one Ir atom filling a monovacancy 0.3 Å beneath the Ru(10-11) surface
functional: BEEF-vdW on rescaled rev-vdW-DF2 geometries
remark: the same calculation in rev-vdW-DF2 missed its lab check on pure metals
substitution energy (Ir taken from solid Ir, Ru returned to solid Ru): -0.38 eV
segregation energy (from the like site 4.4 Å deep, negative if this site is favored): -0.17 eV

Br in place of one Ti atom 2.2 Å below the TiN(100) surface
functional: BEEF-vdW on rescaled rev-vdW-DF2 geometries
remark: the same calculation in rev-vdW-DF2 missed its lab check on pure metals; metastable, as a structure with a displaced host atom lies over 1 eV lower
substitution energy (Br taken from gaseous HBr minus ½ H2, Ti returned to solid Ti): 10.54 eV
segregation energy (from the like site 4.2 Å deep, negative if this site is favored): 0.81 eV

Si-terminated (021) surface of C49-TiSi2 containing one Sn-on-Ti point defect at a depth of 4.2 Å, a < c < b setting
functional: r²SCAN+rVV10 on rescaled rev-vdW-DF2 geometries
remark: the same calculation in rev-vdW-DF2 missed its lab check on pure metals; the real surface would probably be partly covered by its own adatoms
substitution energy (Sn taken from solid α-Sn, Ti returned to solid Ti): 6.17 eV

one H atom filling a monovacancy 4.5 Å beneath the Pd(111) surface, H at the vacancy edge, cost of creating the vacancy included
functional: rev-vdW-DF2
remark: this method missed its lab check on pure metals
substitution energy (H taken from gaseous ½ H2, Pd returned to solid Pd): 1.00 eV

Ge in place of one Si atom 3.4 Å below the Si/Ti-terminated TiSi(210) surface, axes b < c < a
functional: RPBE on rescaled rev-vdW-DF2 geometries
remark: the same calculation in rev-vdW-DF2 missed its lab check on pure metals
substitution energy (Ge taken from solid Ge, Si returned to solid Si): 0.50 eV
segregation energy (from the like site 5.0 Å deep, negative if this site is favored): 0.03 eV

single Mg-for-Mo substitution 4.6 Å deep in the Si-terminated (10-11) slab of hexagonal MoSi2
functional: r²SCAN+rVV10 on rescaled rev-vdW-DF2 geometries
remark: the same calculation in rev-vdW-DF2 missed its lab check on pure metals
substitution energy (Mg taken from solid Mg, Mo returned to solid Mo): 2.82 eV

one In atom filling a monovacancy 5.2 Å beneath the Mo(111) surface
functional: RPBE on rescaled rev-vdW-DF2 geometries
remark: the same calculation in rev-vdW-DF2 missed its lab check on pure metals
substitution energy (In taken from gaseous InH3 minus 3/2 H2, Mo returned to solid Mo): -0.15 eV

Rh substituting for one Al atom at a depth of 2.1 Å in Al/Co-terminated CoAl(110)
functional: rev-vdW-DF2
remark: this method missed its lab check on pure metals
substitution energy (Rh taken from solid Rh, Al returned to solid Al): 1.96 eV
segregation energy (from the like site 4.1 Å deep, negative if this site is favored): -0.22 eV